Calculated properties

Fe2Pt3Ni3 (P4mm), Cu substituting for Ni (next to 4 Fe, 4 Ni and 4 Pt), 8.33% Cu by DFT-PBE => lattice parameter a 3.805 Å, c lattice constant 7.293 Å, ⟨d⟩ from the doped site to its 12 NNs 2.635 Å, change in cell volume per atom 0.300 %
SnO2 (P42/nmc), neutral F interstitial, 24-atom cell by PW91 => total spin moment per cell 1 Bohr magnetons, largest on-site spin moment 0.126 Bohr magnetons
ordered Ga0.25Al0.75Sb0.25As0.75 (Pm) by DFT-r2SCAN => reciprocal of the direction-averaged inverse hole effective mass 0.247 mₑ, Hill shear modulus 40.53 GPa, E_Hill 101.6 GPa, ΔH_mix relative to GaAl3Sb4 (Pm) and GaAl3As4 (Pm) 30.14 meV/atom, ν_VRH 0.254, empirically predicted hardness H_V 6.121 GPa
Si2N2O (Cmc21), (010) surface, 8.3 Å film by PBE+D4 => ionization potential (IP) 6.6 eV
rock salt SrS, (110) surface plane, 8.5 Å film by SevenNet-0 (machine-learned potential) => surface formation energy 0.8 J/m2
Al2 Cl4 Cr1 Mn1 O4 (Fmm2) by rVV10 => highest Γ-point phonon frequency of the simulation cell 694.9 cm⁻¹, largest on-site spin moment 3.235 Bohr magnetons
Hg1 Mn1 S1 Se1 (P3m1), (11-20) surface plane, 4.1 Å film by DFT-PBEsol => ionization potential (IP) 5.0 eV
Bi1 Rh2 Sb1 Zr2 (R3m) by PET-MAD-S 1.6 (machine-learned potential) => elastic constant C44 54.00 GPa